First-principles data

[PET-MAD (a learned potential)] a Σ13(510) grain boundary in Cu with S for its roomy atom and its tight atom taken out: segregation energy normalised per defect = -0.768 eV, grain boundary formation energy = 0.757 J m⁻², excess volume V_ex = 0.858 angstrom